crystal  symmetry  theory  result
hexagonal YB2 (10-11) with a cubic TiRu (100) overlayer  -  r²SCAN+rVV10  work of separation per unit area 3.99 J m⁻²; shortest interatomic distance across the interface 2.06 Å; contact potential difference Φ(TiRu) − Φ(YB2) 0.557 eV
P63mc CdS(11-20) on P21/c LaVO4(001)  -  r²SCAN+rVV10 with HSE06 band edges  valence band offset ΔEv (positive if lower in LaVO4) 2.13 eV; conduction band offset ΔEc (positive if lower in LaVO4) -0.796 eV
MnFe2Sn3  Cmmm, No. 65  r²SCAN  minimum coincidence cell area A_min on InP(001) for misfit up to 2% 244 Å²; in-plane strain for the best simple epitaxial match to (001)-oriented InP 9.7 %
Fm-3m Cs2SnCl6(110) on Pm-3m BaSnO3(110)  -  r²SCAN+rVV10  work of separation per unit area 0.295 J m⁻²; shortest interatomic distance across the interface 2.71 Å; interface dipole potential step ΔV -0.246 eV
cubic ZnSe (100) with an orthorhombic FeP2 (101) overlayer  -  r²SCAN+rVV10  work of separation per unit area 1.08 J m⁻²; shortest interatomic distance across the interface 2.28 Å; interface dipole potential step ΔV 0.361 eV
Ruddlesden-Popper Ba2ZrS4 (001) with a monoclinic BiVO4 (010) overlayer  -  r²SCAN+rVV10  work of separation per unit area 0.965 J m⁻²; shortest interatomic distance across the interface 2.74 Å; interface dipole potential step ΔV 1.89 eV
trigonal MgI2 (0001)/ferroelectric orthorhombic ZrO2 (100) heterojunction  -  r²SCAN+rVV10 with HSE06 band edges  valence band offset ΔEv (positive if lower in ZrO2) 1.44 eV; conduction band offset ΔEc (positive if lower in ZrO2) 0.0733 eV
film of Nb (110) on YF3 (010)  -  r²SCAN+rVV10  vertical distance across the interface 2.30 Å